Computed values

(101) surface of α-cristobalite SiO₂ with 4.9 Q³ silanols/nm², band of the Si-O stretch of OH bonded to Hf and Si (mixed with the motion of the slab's own bonds; one mode per cell) at the reacting site after the step O-H* + HfBr4 → O-HfBr3* + HBr, cell area 1.6 nm²
functional: r2SCAN+rVV10
remark: such values missed their lab check in r2SCAN+rVV10; the product may have lower forms; less sure, as it couples to atoms that were held
harmonic wavenumber: 825 cm-1
harmonic frequency with H replaced by D: 808 cm-1

silicon-I, defect pair of a H interstitial and a C interstitial, charge 0, C1 symmetry, local vibrational mode: the 2nd highest of 7, a bend or wag of H across its bond to C
functional: PBEsol at r2SCAN's lattice
ω_harm (64-site cell, 1 k-point): 1029 cm-1

β-Si3N4 in P63/m, Mg on Si's site next to P on Si's site, charge -1, C1 symmetry, local vibrational mode: the 3rd highest of 4 found about its light atoms, in a phonon gap
functional: HSE06 at r2SCAN's lattice
remark: its lab check passed, but had no case like this; further local modes may be missing
harmonic wavenumber: 827 cm-1

HfO₂(1̄11) (monoclinic, hydroxylated, terminal OH 2.3/nm², bridging OH 2.3/nm²), band of the Hf-O stretch of O bonded to two Hf (mixed with the skeletal bend at Hf bonded to two Cl and two O; one mode per cell) at the reacting site after the step O-H* + O-HfCl3* → (O)2HfCl2* + HCl (earlier: HfCl4 binds at O-H and loses Cl as HCl), cell area 1.3 nm²
functional: rev-vdW-DF2
remark: such values missed their lab check in r2SCAN+rVV10; the product may have lower forms; less sure, as it couples to atoms that were held
harmonic wavenumber: 427 cm-1